DFT results

When Cu3Ir in P63/mmc is calculated with hybrid DFT (HSE06), the calculated band gap is 0.0 eV.

When a free-standing 2D crystal of I2OTh in R3m (2 layers thick) is calculated with rVV10, the calculated band gap is 1.5 eV.